DFT results

HSE06 gives Co3O5F (Pmn21) a calculated least direct gap of 0.59 eV.
r2SCAN shifted to the HSE06 gap predicts that Li2BaSe2 (I4/mmm) has a calculated onset above band gap of 0.35 eV, an onset of direct absorption at 10 per μm of 3.82 eV, a direct absorption at 589 nm of 0.00 per μm and an efficiency of an ideal solar cell 0.5 μm thick by direct absorption of 4.7 %.
r²SCAN predicts that TiNbMoIr (F-43m) has a nearest neighbours (Nb–Mo) of 2.73 Å, a nearest neighbours (Ti–Ir) of 2.73 Å and a nearest neighbours (Ti–Mo) of 2.73 Å.
r2SCAN+rVV10 predicts that Rb2Li2PaSe4 (C2/m) has an electron density of states mass of 10 m_e, an effective density of conduction states at 300 K of 8.4e+20 per cm³, a distance to the next conduction band of its spin of 0.11 eV, a hole density of states mass of 25 m_e, an effective density of valence states at 300 K of 3.1e+21 per cm³ and a distance to the next valence band of its spin of 1.66 eV.
r²SCAN predicts that HgHfGeO5 (C2/c) has an electrons per atom (filled shells, Ge 4p) of 1.0, a band centre from the valence band top (filled shells, Ge 4p) of -3.89 eV, an electrons per atom (filled shells, O 2p) of 5.0 and a band centre from the valence band top (filled shells, O 2p) of -2.24 eV.
r²SCAN gives NaLaScNbO6 (C2/m) a formation energy of -3.31 eV per atom.
r²SCAN predicts that FrKN4 (I41/amd) has a site moments (N) of 0.11 μB.
r²SCAN gives ScHfGa4 (Immm) a wavelength (dip in reflectance) of 570 nm and a reflectance (dip in reflectance) of 51 %.